DFT results

Q: What does rev-vdW-DF2 give for an adlayer of SiH on Si-terminated C54-TiSi2(111) (1.36 nm² cell) (remark: not checked against measurements; the surface itself rearranges)?
A: The mean formation energy per adsorbate (6.6 per nm², against SiH4(g) and H2(g)) is -0.41 eV, the mean formation energy per adsorbate (8.8 per nm², against SiH4(g) and H2(g)) is -0.40 eV, the mean formation energy per adsorbate (11.0 per nm², against SiH4(g) and H2(g)) is -0.31 eV and the mean formation energy per adsorbate (13.2 per nm², against SiH4(g) and H2(g)) is -0.18 eV.

Q: What does optB88-vdW//rev-vdW-DF2 give for H adatom layer on CoSi2(110) terminated by both Co and Si atoms (supercell area of 1.21 nm²) (remark: not checked against measurements)?
A: The mean formation energy per adsorbate (0.8 per nm², against H2(g)) is -0.23 eV, the mean formation energy per adsorbate (4.9 per nm², against H2(g)) is -0.28 eV, the mean formation energy per adsorbate (7.4 per nm², against H2(g)) is -0.27 eV, the mean formation energy per adsorbate (9.9 per nm², against H2(g)) is -0.28 eV, the mean formation energy per adsorbate (12.4 per nm², against H2(g)) is -0.26 eV and the mean formation energy per adsorbate (14.8 per nm², against H2(g)) is -0.23 eV.

Q: What does RPBE//rev-vdW-DF2 give for the N(CH3)2(ads) layer on MoSi2(110) (tetragonal phase, Mo/Si-term.) (supercell area of 1.25 nm²) (remark: not checked against measurements; the surface itself rearranges; a forced packing, past saturation)?
A: The mean formation energy per adsorbate (7.2 per nm², against CH4(g), NH3(g) and H2(g)) is 4.23 eV.

Task: estimate the rev-vdW-DF2 result for adsorbed C2H5 on the Al-terminated (001) surface of θ-CuAl2 (supercell area of 1.46 nm²) (remark: not checked against measurements; the surface itself rearranges).
Answer: mean formation energy per adsorbate (4.1 per nm², against CH4(g) and H2(g)) 0.83 eV, mean formation energy per adsorbate (4.8 per nm², against CH4(g) and H2(g)) 0.85 eV, mean formation energy per adsorbate (5.5 per nm², against CH4(g) and H2(g)) 0.89 eV, mean formation energy per adsorbate (6.2 per nm², against CH4(g) and H2(g)) 0.98 eV, mean formation energy per adsorbate (8.2 per nm², against CH4(g) and H2(g)) 1.26 eV and mean formation energy per adsorbate (8.9 per nm², against CH4(g) and H2(g)) 1.44 eV

Q: What does r2SCAN+rVV10//rev-vdW-DF2 give for an adlayer of CH3C on Ni/Si-terminated NiSi(010) (axes b < a < c) (1.16 nm² cell) (remark: not checked against measurements; the surface itself rearranges)?
A: The mean formation energy per adsorbate (5.2 per nm², against CH4(g) and H2(g)) is 1.84 eV, the mean formation energy per adsorbate (6.9 per nm², against CH4(g) and H2(g)) is 2.04 eV, the mean formation energy per adsorbate (7.8 per nm², against CH4(g) and H2(g)) is 2.14 eV, the mean formation energy per adsorbate (8.7 per nm², against CH4(g) and H2(g)) is 2.26 eV and the mean formation energy per adsorbate (11.3 per nm², against CH4(g) and H2(g)) is 2.82 eV.

Q: What does rev-vdW-DF2 give for NH2 on Rh(211) (supercell area of 1.07 nm²) (remark: the surface itself rearranges; lies above a mixture of thinner and denser layers in rev-vdW-DF2)?
A: The mean formation energy per adsorbate (13.1 per nm², against NH3(g) and H2(g)) is 0.02 eV.

Task: estimate the rev-vdW-DF2 result for an adlayer of atomic Ni on Ni-terminated δ-Ni2Si(100) (axes b < a < c) (supercell area of 1.05 nm²) (remark: not checked against measurements; the surface itself rearranges; lies above a mixture of thinner and denser layers in rev-vdW-DF2).
Answer: mean formation energy per adsorbate (19.1 per nm², against Ni(s)) 0.20 eV

Q: What does RPBE//rev-vdW-DF2 give for an adlayer of Cp on Si-terminated NiSi2(111) (supercell area of 1.54 nm²) (remark: not checked against measurements)?
A: The mean formation energy per adsorbate (0.7 per nm², against CH4(g) and H2(g)) is 6.52 eV, the mean formation energy per adsorbate (1.3 per nm², against CH4(g) and H2(g)) is 6.82 eV, the mean formation energy per adsorbate (2.0 per nm², against CH4(g) and H2(g)) is 6.87 eV, the mean formation energy per adsorbate (2.6 per nm², against CH4(g) and H2(g)) is 6.90 eV, the mean formation energy per adsorbate (3.9 per nm², against CH4(g) and H2(g)) is 6.90 eV and the mean formation energy per adsorbate (5.2 per nm², against CH4(g) and H2(g)) is 7.52 eV.